{"compound": "tetragonal Sc2AsSe", "space_group": "P4/mmm", "method": "r2SCAN", "incompressibility [GPa]": 91}
{"compound": "rhombohedral Al3InAs4", "space_group": "R3m", "system": "(11-20) surface plane", "method": "r2SCAN+rVV10", "valence band maximum below the vacuum level [eV]": 5.5}
{"compound": "orthorhombic Cu6BaO4", "space_group": "Pnna", "system": "temperature: 300", "method": "r2SCAN+U", "maximum directional κL at 300 K from the r2SCAN+U phonon Boltzmann transport equation [W/(m K)]": 1.08, "directionally averaged isotopically pure lattice thermal conductivity κ_lat at 300 K from the Boltzmann transport equation with r²SCAN+U [W/(m K)]": 0.98, "Γ_4ph/Γ_total of heat-carrying phonons at 300 K (r2SCAN+U, BTE) [%]": 17.5, "r2SCAN+U BTE phonon MFP at 50% thermal conductivity accumulation at 300 K [nm]": 12.7, "BTE-calculated LTC along the a axis at 300 K using r2SCAN+U [W/(m K)]": 0.81, "b-axis κL at 300 K from the phonon BTE with r2SCAN+U [W/(m K)]": 1.08}
{"compound": "trigonal Nb3TeBr3Cl4", "space_group": "P3m1", "method": "r2SCAN+rVV10", "E_f [eV/atom]": -1.3}
{"compound": "orthorhombic V3B8", "space_group": "Fmmm", "system": "(011) surface plane", "method": "r2SCAN", "E_surf [J/m²]": 2.8}
{"compound": "rhombohedral SnIn2MgO6", "space_group": "R3", "method": "HSEsol", "theoretical min. direct gap [eV]": 3.76, "crystallographic density Dx [g/cm^3]": 6.67, "energy relative to competing phases [meV per atom]": 24}
{"compound": "tetragonal SiSe2", "space_group": "I-42d", "experimental value": "SiSe2 (phase not stated): band gap = 2.4 eV, density = 3.665 g/cm³", "method": "HSE06", "theoretical min. direct gap [eV]": 3.53, "theoretical band gap with SOC [eV]": 3.37, "crystallographic density Dx [g/cm^3]": 3.87, "energy relative to competing phases [meV per atom]": 39}
{"compound": "Mn3Si", "space_group": "I4/mmm", "method": "r2SCAN", "magnetic moment per atom [μB per atom]": 0.3}
{"compound": "orthorhombic Ru8La3B6", "space_group": "Fmmm", "method": "r2SCAN", "shear modulus [GPa]": 74, "modulus of elasticity [GPa]": 197}
{"compound": "monoclinic InCs3Sb2", "space_group": "C2/m", "method": "r2SCAN", "E_f [eV/atom]": -0.6}
{"compound": "ZnGa2SnN4", "space_group": "I-42m", "method": "r2SCAN", "crystallographic density Dx [g/cm^3]": 6.37, "energy relative to competing phases [meV per atom]": 23, "crystal binding energy relative to isolated atoms [eV/atom]": 4.04}
{"compound": "Na2Pb3Cl8", "space_group": "C2/m", "method": "r2SCAN+rVV10", "shear modulus [GPa]": 6, "modulus of elasticity [GPa]": 17}
{"compound": "monoclinic Cd4AsPI2", "space_group": "Pc", "method": "r2SCAN+rVV10", "incompressibility [GPa]": 33}
{"compound": "monoclinic Mo2W2Ga3Se11", "space_group": "C2", "method": "an optimally tuned hybrid (PBE-based, with a spin-orbit correction)", "theoretical Eg,dir − Eg,fund (OT hybrid functional) [eV]": 0.08}
{"compound": "ZnSiN2", "space_group": "I-42d", "method": "HSE06", "mean atomic volume [Å³ per atom]": 10}
{"compound": "tetragonal MoTi4N4", "space_group": "I4/m", "system": "spin-orbit: if heavy", "method": "r2SCAN", "ρph(300 K) along the best-conducting direction (r2SCAN, SOC-corrected where applicable) [μΩ·cm]": 25.05, "resistivity anisotropy ρ_max/ρ_min (r2SCAN, with any spin-orbit correction)": 2.73, "Ziman resistivity ρe-ph at T = 77 K [μΩ·cm]": 2.49, "r2SCAN phonon-limited temperature coefficient of resistivity α at 300 K with any correction for spin-orbit coupling [% per K]": 0.443, "Drude relaxation time at 300 K (r2SCAN, with any spin-orbit correction) [fs]": 11.5, "unscreened free-carrier plasma energy (r2SCAN meta-GGA, any SOC correction included) [eV]": 3.66}
{"compound": "Lu4GeAs3", "space_group": "Pm-3m", "method": "r2SCAN", "shear modulus [GPa]": 53, "modulus of elasticity [GPa]": 130}
{"compound": "V3O7F", "space_group": "Pmmn", "system": "(011) surface", "method": "r2SCAN", "E_surf [J/m²]": 0.1}
{"compound": "cubic GaCo8Fe4Mn3", "space_group": "Pm-3m", "method": "G0W0@PBEsol", "inelastic lifetime τ of 2 eV electrons from PBEsol-based G0W0 [fs]": 4.3, "inelastic mean free path λ for electrons at 2 eV from one-shot GW with a PBEsol starting point [nm]": 1.2, "inelastic mean free path λ for electrons at 5 eV from one-shot GW with a PBEsol starting point [nm]": 1.1, "τh at 2 eV (G₀W₀, PBEsol starting point) [fs]": 4.4, "inelastic mean free path λh for holes at 2 eV from one-shot GW with a PBEsol starting point [nm]": 0.6, "ratio of majority-spin to minority-spin electron inelastic mean free paths at 2 eV (G0W0 on PBEsol)": 19.4}
{"compound": "rhombohedral Pd4Mg4LiGeSb3", "space_group": "R3m", "method": "r2SCAN+rVV10, from the optical spectrum", "intraband plasma energy ħω_p [eV]": 5.41}
{"compound": "rhombohedral MoBO3", "space_group": "R-3c", "system": "temperature: 300", "method": "r2SCAN+U", "Γ_4ph/Γ_total of heat-carrying phonons at 300 K (r2SCAN+U, BTE) [%]": 3.1, "r2SCAN+U BTE phonon MFP at 50% thermal conductivity accumulation at 300 K [nm]": 94.5}
{"compound": "orthorhombic ZnRaCl2F2", "space_group": "Cmc2_1", "system": "(010) surface plane", "method": "r2SCAN", "E_surf [J/m²]": 0.2}
{"compound": "NdZn4", "space_group": "Cmcm", "method": "r2SCAN", "r2SCAN electron-phonon resistivity at 300 K in the lowest-resistivity direction [μΩ·cm]": 26.28, "resistivity anisotropy ρ_max/ρ_min (r2SCAN)": 1.26, "phonon contribution to the resistivity at 77 K (Ziman formula, r2SCAN meta-GGA) [μΩ·cm]": 6.00, "phonon-limited (1/ρ)(dρ/dT) at T = 300 K from r2SCAN [% per K]": 0.348, "Drude transport lifetime τtr at T = 300 K [fs]": 8.6, "r2SCAN plasma frequency [eV]": 4.33}
{"compound": "trigonal Zr4CN3", "space_group": "P-3m1", "method": "r2SCAN", "magnetic moment per atom [μB per atom]": 0.0}